DFT results

At the r2SCAN level, AlB2-type titanium diboride (-2.25% strain along the [112̄0] axis, no transverse cell relaxation) shows a lowest zone-center optical phonon frequency (negative if imaginary) of 521.1 cm-1.
According to N12, Ti2AlSi (P4/mmm) has a lowest zone-center optical phonon frequency (negative if imaginary) of 275.6 cm-1.